Computed values

1. Si(100)-(2×1) slab fully H-capped at the dimers, one H per dimer atom, etch step H2O2(g) → H2O (near the surface, with no covalent bond to it) + O (on its neighbour Si and a further Si), with the surface's Si-Si parted (the first reaction of H2O2 near the Ge-Si back bond of (*Si)2(*SiH)GeH; Ge in place of the reacting Si atom), cell area 1.18 nm²: rev-vdW-DF2//r2SCAN+rVV10 (remark: r2SCAN+rVV10 missed its lab check on barriers; another bond may react more easily) activation energy E$_a$, referenced to the adsorbed state 0.58 eV, E$_{TS}$ − E$_{separated}$ reactants 0.32 eV, activation energy of the reverse reaction 4.98 eV, effective barrier, defined as the largest rise from any state to a later state 0.58 eV
2. α-cristobalite SiO$_2$(101) slab with a surface concentration of 4.9 F atoms per nm², ligand transfer F* + SiCl4 → Cl* + SiFCl3, which hands Cl to a top Si atom (originally bonded to 3 O and 1 F), cell area 1.63 nm²: RPBE//r2SCAN+rVV10 (remark: r2SCAN+rVV10 missed its lab check on barriers) activation energy E$_a$, referenced to the adsorbed state 2.32 eV, E$_{TS}$ − E$_{separated}$ reactants 2.56 eV, reverse barrier from the adsorbed products 2.30 eV, overall activation barrier including product desorption (maximum energy increase from any state to a subsequent one) 2.56 eV